Task: estimate the r2SCAN with HSE06 band edges result for Zr5Ge3 on ZnO(000-1) (remark: this method failed its lab check).
Answer: electron barrier 0.09 eV and hole barrier 2.41 eV

Q: What does r2SCAN+rVV10 with HSE06 band edges give for TiAl3 (001) (I4/mmm) on an AgYTe2 (100) (P-421m) substrate (remark: this method failed a lab check: a barrier's change between two metals on one substrate)?
A: The electron barrier is 0.97 eV and the hole barrier is 0.47 eV.

Q: What does r2SCAN with hybrid band edges give for amorphous MgO0.73N0.18 in contact with InAlAs2 (remark: a learned potential made the glass; this method failed its lab check)?
A: The electron barrier is 0.876 eV and the hole barrier is 1.582 eV.

Q: What does r2SCAN+rVV10 give for Ir (100) (Fm-3m) on a LiF (100) (Fm-3m) substrate?
A: The shortest distance across is 2.66 Å and the interface dipole is 1.72 eV.

Task: estimate the r2SCAN+rVV10 with HSE06 band edges result for Ge (100) (Fd-3m) deposited on AuBr (001) (P42/ncm).
Answer: valence offset (film less substrate) 1.77 eV and conduction offset (film less substrate) -0.07 eV

Q: What does r2SCAN+rVV10 with HSE06 band edges give for Sr3V2O8 (0001) (R-3m) deposited on AgCoO2 (0001) (P63/mmc)?
A: The valence offset (film less substrate) is -1.73 eV and the conduction offset (film less substrate) is 0.71 eV.

Q: What does r2SCAN+rVV10 give for Ho (10-11) (P63/mmc) on a ScAuSn (110) (F-43m) substrate?
A: The shortest distance across is 2.83 Å and the interface dipole is -1.00 eV.

Q: What does r2SCAN+rVV10 give for Ta2N (10-10) (P-31m) on a LaGaO3 (110) (Pnma) substrate (remark: this method failed a lab check: work of separation)?
A: The work of separation is 2.76 J/m².